DFT results

With r2SCAN, we obtain for Na5CuN2 (I4/mmm, tetragonal) (at 6 GPa) an electronic density of states near the Fermi level (within about 0.2 eV) of 0.306 states/eV per atom.
With PBEsol, we obtain for ZrCo2As2 (P-3m1, trigonal) (on the lattice of ZrCo2P2) (remark: doubtful: the average over energy may be far from the value at the Fermi level itself, and can even change the other way) an electronic density of states near the Fermi level (within about 0.2 eV) of 0.809 states/eV per atom.
With HSE06, we obtain for Nb2Ru (P-3m1, trigonal) an electronic density of states near the Fermi level (within about 0.2 eV) of 0.324 states/eV per atom, a VRH shear modulus G of 107.7 GPa, an E_Hill of 281.1 GPa, a c11 of 374.8 GPa, a c12 of 157.7 GPa and a c13 of 185.9 GPa.
With HISS+SOC, we obtain for CrMo3C2N2 (P3m1, trigonal) an electronic density of states near the Fermi level (within about 0.2 eV) of 0.274 states/eV per atom.
Calculations on GaBSbAs (Pmm2, orthorhombic) with TASK yield an electronic density of states near the Fermi level (within about 0.2 eV) of 0.012 states/eV per atom.
Calculations on L11 PtCu (R-3m, rhombohedral) (+0.8% biaxial strain in the (10-10) plane) with PBEsol yield an electronic density of states near the Fermi level (within about 0.2 eV) of 0.422 states/eV per atom, a ⟨v_F⟩ of 7.449 10⁵ m/s, an energy difference ΔE with respect to the unstrained lattice of 1.851 meV/atom and an average in-plane normal stress (+ tensile, − compressive) of 2.920 GPa.
With vdW-DF, we obtain for MgCd3Se4 (C2/m) (+3% uniaxial strain along [100], other dimensions held) an electronic density of states near the Fermi level (within about 0.2 eV) of 0.074 states/eV per atom.
With PBEsol, we obtain for CoRh4Ni2Cu (P4mm, tetragonal) (on the lattice of CoPt4Ni2Cu) an electronic density of states near the Fermi level (within about 0.2 eV) of 1.602 states/eV per atom, a spin polarization near E_F of 1.90 %, a VRH shear modulus G of 83.93 GPa, an E_Hill of 216.3 GPa, a c11 of 281.3 GPa and a c12 of 89.32 GPa.
With MGGAC, we obtain for Rb2CuNiCl6 (P-3m1, trigonal) (+1% biaxial strain in the (0001) plane) (remark: doubtful: the average over energy may be far from the value at the Fermi level itself, and can even change the other way) an electronic density of states near the Fermi level (within about 0.2 eV) of 0.500 states/eV per atom.
Calculations on Ti3TaNb2GeSi2 (Amm2, orthorhombic) with LDA yield an electronic density of states near the Fermi level (within about 0.2 eV) of 0.833 states/eV per atom.
Calculations on ZnV2Se4 (C2/m, monoclinic) (+1.5% biaxial strain in the (001) plane, other dimensions held) with BEEF-vdW yield an electronic density of states near the Fermi level (within about 0.2 eV) of 0.517 states/eV per atom.
Calculations on PtV2S2Se4 (C2/m, monoclinic) with rVV10 yield an electronic density of states near the Fermi level (within about 0.2 eV) of 0.263 states/eV per atom.
With LDA, we obtain for MnFeS2 (P-4m2, tetragonal) (-1.5% biaxial strain in the (001) plane, other dimensions held) (remark: not the ground state) an electronic density of states near the Fermi level (within about 0.2 eV) of 1.100 states/eV per atom, a ⟨v_F⟩ of 2.122 10⁵ m/s, a spin polarization near E_F of -13.80 % and a maximum atom-resolved spin moment of 0.169 Bohr magnetons.
Calculations on CoRu3Ni3 (Imm2, orthorhombic) with r2SCAN yield an electronic density of states near the Fermi level (within about 0.2 eV) of 1.157 states/eV per atom, a spin polarization near E_F of -18.22 % and a maximum atom-resolved spin moment of 1.930 Bohr magnetons.
With TPSS, we obtain for MnP-type RuP (at 12 GPa) an electronic density of states near the Fermi level (within about 0.2 eV) of 0.506 states/eV per atom.
With SG4, we obtain for V4Zr (I4/m, tetragonal) an electronic density of states near the Fermi level (within about 0.2 eV) of 1.608 states/eV per atom.
Calculations on TaGeW2Si2 (Amm2, orthorhombic) (at 20 GPa) with HSE06 yield an electronic density of states near the Fermi level (within about 0.2 eV) of 0.421 states/eV per atom.
With r2SCAN, we obtain for TaRhCo2 (P4/mmm, tetragonal) an electronic density of states near the Fermi level (within about 0.2 eV) of 0.664 states/eV per atom and a ⟨v_F⟩ of 3.484 10⁵ m/s.
With TM, we obtain for KZrCl3 (P63/mmc, hexagonal) (remark: doubtful) an electronic density of states near the Fermi level (within about 0.2 eV) of 0.415 states/eV per atom.
Calculations on AlTaSe4 (P2/m, monoclinic) with rev-vdW-DF2 yield an electronic density of states near the Fermi level (within about 0.2 eV) of 0.199 states/eV per atom.
Calculations on ZrTiSe4 (P2/m, monoclinic) with vdW-DF yield an electronic density of states near the Fermi level (within about 0.2 eV) of 0.136 states/eV per atom.
With v2-sregTM, we obtain for GaCoF6 (R-3) (+0.75% uniaxial strain along [0001]) (remark: doubtful: the run may have ended in a false, metastable or unconverged electronic or spin state) an electronic density of states near the Fermi level (within about 0.2 eV) of 0.637 states/eV per atom.
With PBEsol, we obtain for TaNb4MoC3 (Cm, monoclinic) an electronic density of states near the Fermi level (within about 0.2 eV) of 0.390 states/eV per atom.
Calculations on Pd2TeSe6 (P-31m, trigonal) with HSE06 (remark: doubtful) yield an electronic density of states near the Fermi level (within about 0.2 eV) of 0.329 states/eV per atom.
Calculations on NiCo4Ge2 (R-3m, rhombohedral) (+1.5% biaxial strain in the (0001) plane, other dimensions held) with PBEsol yield an electronic density of states near the Fermi level (within about 0.2 eV) of 1.046 states/eV per atom, a spin polarization near E_F of -34.01 %, a maximum atom-resolved spin moment of 0.629 Bohr magnetons, an energy difference ΔE with respect to the unstrained lattice of 7.899 meV/atom and an average in-plane normal stress (+ tensile, − compressive) of 6.958 GPa.
With LDA, we obtain for YV2Ru3 (P4/mmm, tetragonal) (at 6 GPa) an electronic density of states near the Fermi level (within about 0.2 eV) of 0.868 states/eV per atom.
With r2SCAN+rVV10, we obtain for PtPd5As (P4/mmm, tetragonal) (+0.75% biaxial strain in the (001) plane) an electronic density of states near the Fermi level (within about 0.2 eV) of 0.625 states/eV per atom.
With mTASK, we obtain for CdSnS (P3m1, trigonal) an electronic density of states near the Fermi level (within about 0.2 eV) of 0.279 states/eV per atom and a ⟨v_F⟩ of 7.863 10⁵ m/s.
Calculations on ZrMo2Se4Te2 (Cm, monoclinic) with optB88-vdW yield an electronic density of states near the Fermi level (within about 0.2 eV) of 0.506 states/eV per atom.
With HSE06, we obtain for Ag3SiTe4 (I-42m) an electronic density of states near the Fermi level (within about 0.2 eV) of 0.556 states/eV per atom.
Calculations on YPt4Ag (F-43m) with HSE06 yield an electronic density of states near the Fermi level (within about 0.2 eV) of 0.504 states/eV per atom.
Calculations on Mg3Y4Ag (P4/mmm, tetragonal) (-1% biaxial strain in the (110) plane) with r2SCAN yield an electronic density of states near the Fermi level (within about 0.2 eV) of 0.965 states/eV per atom, an energy difference ΔE with respect to the unstrained lattice of 1.698 meV/atom and an average in-plane normal stress (+ tensile, − compressive) of -1.086 GPa.